Task: estimate the DFT (LDA) result for ordered Cs₀.₅Rb₀.₅AgF₃ in P4/mmm (P4/mmm atomic arrangement with 33% mixed pairs) (remark: doubtful).
Answer: energy per atom referenced to the I422 atomic arrangement -2.250 meV per atom